We ran HSE06 on r2SCAN+rVV10 geometries on a free-standing (001) slab of polar orthorhombic (Pca21) Hf₀.₅Zr₀.₅O₂ with 6 cation layers (polar c axis, alternating Hf/Zr planes, 1 × (F⁻ added to the positive face, O → F on the negative face) per 26 Å² surface cell) (remark: not checked against measurements; rough, as the bare film leaves this phase) and found that its energy of reaction of HF with the clean slab to give surface charges and H₂O, per charge pair (negative if downhill) is -1.028 eV.